Computed values

Formula; Space group; System; Method; Remark; Result
In2Ga4P3Sb3; Pmm2, No. 25; Sn_In defect, 1 of 4 replaced; DFT-PBE; doubtful; density of states within about 0.4 eV of the Fermi energy 0.163 states/eV per atom
NiCu6; C2/m, No. 12; -; MACE-MPA-0 (machine-learned potential); -; "Voigt–Reuss–Hill shear modulus 51.55 GPa; Hill Young's modulus E_H 137.5 GPa; polycrystalline Poisson's ratio ν (Hill average) 0.334; longitudinal wave speed c_L in a polycrystal 4.844 km s⁻¹; transverse wave speed c_T in a polycrystalline solid 2.419 km s⁻¹; Debye temperature from elastic wave velocities 354.4 K"